DFT results

ordered Mg0.8Zn0.2O [C2/m]
functional: G0W0 with the Bethe-Salpeter equation (from r2SCAN)
energy of the lowest direct exciton by G0W0 and the Bethe-Salpeter equation: 6.38 eV
calculated binding energy of the exciton that the optical gap counts: 0.64 eV

ZnAl2Se2S2 [Imma]
functional: G0W0 with the Wannier-Mott model (from r2SCAN)
remark: with the binding by the Wannier-Mott model
energy of the lowest direct exciton by G0W0 and the Bethe-Salpeter equation: 3.13 eV

YAl3O6 [C2/c]
functional: G0W0 with the Bethe-Salpeter equation (from r2SCAN)
energy of the lowest direct exciton by G0W0 and the Bethe-Salpeter equation: 6.96 eV
calculated binding energy of the exciton that the optical gap counts: 0.75 eV

LiGeSbTe3 [P3m1]
functional: G0W0 with the Wannier-Mott model (from r2SCAN)
remark: with the binding by the Wannier-Mott model
energy of the lowest direct exciton by G0W0 and the Bethe-Salpeter equation: 1.17 eV

Sr2AlO3F [P4/nmm]
functional: G0W0 with the Bethe-Salpeter equation (from r2SCAN)
energy of the lowest direct exciton by G0W0 and the Bethe-Salpeter equation: 6.54 eV
calculated binding energy of the exciton that the optical gap counts: 0.57 eV

Hf3SnO8 [P2]
functional: G0W0 with the Bethe-Salpeter equation (from r2SCAN)
energy of the lowest direct exciton by G0W0 and the Bethe-Salpeter equation: 5.61 eV
calculated binding energy of the exciton that the optical gap counts: 0.60 eV

α-LiFeO2-type LiInO2
functional: G0W0 with the Bethe-Salpeter equation (from r2SCAN)
energy of the lowest direct exciton by G0W0 and the Bethe-Salpeter equation: 4.32 eV
calculated binding energy of the exciton that the optical gap counts: 0.25 eV

Rb7NbAs4 [Pmn21]
functional: G0W0 with the Bethe-Salpeter equation (from r2SCAN)
energy of the lowest direct exciton by G0W0 and the Bethe-Salpeter equation: 1.61 eV
calculated binding energy of the exciton that the optical gap counts: 0.47 eV

BaSr2(PO4)2 [R-3m]
functional: G0W0 with the Bethe-Salpeter equation (from r2SCAN)
energy of the lowest direct exciton by G0W0 and the Bethe-Salpeter equation: 7.96 eV
calculated binding energy of the exciton that the optical gap counts: 0.81 eV

Ba2ZnSi2O7 [C2/c]
functional: G0W0 with the Bethe-Salpeter equation (from r2SCAN)
energy of the lowest direct exciton by G0W0 and the Bethe-Salpeter equation: 6.46 eV
calculated binding energy of the exciton that the optical gap counts: 0.71 eV

CaSi7N10 [Pc]
functional: G0W0 with the Bethe-Salpeter equation (from r2SCAN)
energy of the lowest direct exciton by G0W0 and the Bethe-Salpeter equation: 5.42 eV
calculated binding energy of the exciton that the optical gap counts: 0.49 eV